With DFT (PBEsol), we obtain for Ga2Al3SbP4 (Cm, #8) a volume of 21.8 Å³/atom. With r2SCAN meta-GGA, we obtain for BaRuIrO6 (P312) a volume of 15.0 Å³/atom.